Computed values

## wurtzite GaN (P63mc), Fe on Ga's site, charge -1, spin 2, about Cs symmetry, nucleus: Ga with 4 N at 1.90 to 1.96 Å, 3.18 Å from the atom with the most spin, mean of 2 alike
DD-PBE0 on HSE06 geometries results
e²qQ/h for ⁶⁹Ga: -12.8 MHz
spin-up minus spin-down electron count in the atom's Voronoi cell: 0.007 electrons

## beta-Ga₂O₃ (C2/m), oxygen interstitial, charge -1, spin 1/2, about Ci symmetry, nucleus: Ga with 4 O at 1.81 to 1.86 Å, 6.06 Å from the atom with the most spin, mean of 2 alike
HSE06 hybrid DFT results
remark: this charge is never the stable one
e²qQ/h for ⁶⁹Ga: 16.5 MHz
EFG asymmetry parameter η: 0.89
spin-up minus spin-down electron count in the atom's Voronoi cell: 0.001 electrons
spin-up minus spin-down p occupation in the atom's PAW sphere: 0.001 electrons